DFT results

Formula & Theory & Remark & Thermochemical threshold at 0 K [eV] \\
\hline
gas-phase dissociative electron attachment e⁻ + BMe3(NH3) → BMe2(NH3) + CH3⁻ & PBE0-D3(BJ)//ωB97X-D3(BJ) & not checked against measurements & 4.04 \\